Calculated properties

## ZrPd₆Cu₅ in Cmmm, No. 65
r²SCAN results
absorption of a small sphere in water (400 to 700 nm): 13 μm²/μm³
absorption of a small sphere in water (700 to 1350 nm): 4.7 μm²/μm³

## Sc₄PdGaAl₂ in R3̄m, No. 166
r²SCAN results
shear modulus: 36.5 GPa
Young's modulus: 96.5 GPa
Poisson ratio: 0.32
density: 4.50 g/cm³
hydrostatic bulk modulus: 89.6 GPa
universal anisotropy index: 3.6

## Ba₂AgBiO₆ in C2/m, No. 12
HSE results
calculated least direct gap: 1.97 eV
calculated band gap with spin-orbit coupling: 1.60 eV
calculated least direct gap with spin-orbit coupling: 1.98 eV

## Y3Ni7Al2 in R-3m
r²SCAN results
volume: 15 Å³ per atom

## Sr₃PoSe₂ in P3̄m1, No. 164
r2SCAN shifted to the HSE06 gap with spin–orbit coupling results
refractive index at long wavelengths: 2.34
electronic permittivity: 5.48
refractive index at 589 nm: 2.59
birefringence at long wavelengths: 0.009
birefringence at 589 nm: 0.024
onset of direct absorption at 1 per μm: 2.29 eV

## Ta₂O₃(TeO₃)₂ in P2₁/c, No. 14
r²SCAN results
bulk over shear modulus: 1.47
longitudinal sound speed: 3.95 km/s
transverse sound speed: 2.36 km/s
mean sound speed: 2.61 km/s
Debye temperature: 316 K
minimum lattice thermal conductivity: 0.79 W/(m K)

## YCu₂ScTe₄ in P2/m, No. 10
r2SCAN+rVV10 results
electron density of states mass: 0.39 m_e
effective density of conduction states at 300 K: 6e+18 per cm³
distance to the next conduction band: 0.35 eV
hole mass: 0.37 m_e
hole density of states mass: 0.68 m_e
effective density of valence states at 300 K: 1.4e+19 per cm³

## CaAl3AmO7 in P21
r²SCAN results
hole mass (along b): 22 m_e
hole mass (along a): 48 m_e

## MnC₆H₂O₄N₂·2H₂O in P1̄, No. 2
r2SCAN+rVV10 results
gap slope with pressure: -101 meV/GPa
calculated gap slope with log volume: 1.87 eV
calculated least direct gap slope with log volume: 1.72 eV
log moment slope with log volume: 0.01
hydrostatic bulk modulus: 18.6 GPa

## Fe₃Rh₂Ir₃ in Pmmm, No. 47
r²SCAN results
field gradient Vzz (Rh): 2.18 ×10²¹ V/m²
field gradient's asymmetry (Rh): 0.76

## EuCoP₂O₇ in P1̄, No. 2
r2SCAN+U results
magnetisation: 0.36 T

## TlHg3Se2 in C2/m
r2SCAN+rVV10 results
volume: 28 Å³ per atom

## InGa₂Se₄ in P4̄2m, No. 111
r2SCAN+rVV10 results
permittivity at 633 nm (ε1): 3.3
permittivity at 633 nm (ε2): 0.82

## KCu₂CrCl₈ in P1̄, No. 2
r2SCAN+U+rVV10 results
distance to the next valence band of its spin: 0.03 eV

## YV₆Sn₂Ge₄ in P6/mmm, No. 191
r²SCAN results
permittivity at 633 nm (ε1): 0.62
permittivity at 633 nm (ε2): 20

## TiNbCu₄ in Immm, No. 71
r²SCAN results
shear modulus: 75.6 GPa
Young's modulus: 197 GPa
Poisson ratio: 0.30
density: 8.26 g/cm³
hydrostatic bulk modulus: 166 GPa
universal anisotropy index: 0.46